{"compound": "CaAl2O4", "space_group": "P21/m", "system": "Na substituting for Al (site 1 of 2), 1 in 8", "method": "r²SCAN+rVV10", "total magnetic moment per cell [μB]": 2, "largest atomic spin magnetic moment [μB]": 0.529}
{"compound": "AlAgLa4", "space_group": "P4/mmm", "system": "neutral lanthanum monovacancy (next to 1 Ag, 4 Al and 9 La), 24-atom supercell", "method": "PBEsol", "average DOS within approximately ±0.4 eV of the Fermi level [states/eV per atom]": 1.053}
{"compound": "Al8Mo2W(100) surface", "space_group": "C2/m", "system": "9.0-Å-thick slab", "method": "r2SCAN", "workfunction [eV]": 4.10}
{"compound": "La2Ir3AgSb4", "space_group": "P-4m2", "system": "Pt substituting for Ir (4-fold site), 1 in 12", "method": "r2SCAN", "average DOS within approximately ±0.4 eV of the Fermi level [states/eV per atom]": 0.411}
{"compound": "Ca6VO8", "space_group": "Fm-3m", "system": "Cu substituting for Ca, 1 in 12", "method": "PBEsol", "average distance from the dopant site to its 6 nearest neighbors [Å]": 2.370, "per-atom volume change ΔV/V0 [%]": -1.253}
{"compound": "ZrNbCu2Si4", "space_group": "P4mm", "system": "neutral Si-on-Cu antisite, 32-atom cell, from the pure elements", "method": "r²SCAN+rVV10", "defect formation energy [eV]": 1.14}
{"compound": "GaCuU(10-10) surface", "space_group": "P63/mmc", "system": "15.8-Å-thick slab", "method": "LDA", "net magnetic moment μ [Bohr magnetons per atom]": 0.68}
{"compound": "SrCF", "space_group": "C2/m", "method": "LDA", "G_VRH [GPa]": 24.29, "polycrystalline Young's modulus (Hill) [GPa]": 64.92, "isotropic Poisson ratio (VRH)": 0.336, "isotropic aggregate VP [km/s]": 4.998, "isotropic aggregate VS [km/s]": 2.482}